Crystal & Symmetry & System & Theory & Remark & Dissolution energy of Mo with elemental bulk Mo and Al as reference states [eV] \\
\hline
cubic RhAl & Pm-3m & substitutional molybdenum impurity at the aluminum site & RPBE on r2SCAN geometries & not checked against measurements & 3.43 \\